First-principles data

Q: What does HSE06 give for V_Ga near the Al$_2$SiO$_5$/GaN(0001) interface (3.5 Å deep in GaN from interface 1, the Ga-polar (0001) face of GaN in contact with Al$_2$SiO$_5$, 4-fold N coordinated) (remark: one site in one model; a metastable level; this method missed its lab check)?
A: The E(-1/-2) − E$_V$, with E$_V$ of amorphous Al$_2$SiO$_5$ is 2.65 eV and the E$_c$ − E(-1/-2), amorphous Al$_2$SiO$_5$ is 3.06 eV.